Pt2Cu2AsPS4 in Cm; HSE; mixing enthalpy with respect to Cmc21 PtCuPS2 and Cmc21 PtCuAsS2: 4.586 meV atom⁻¹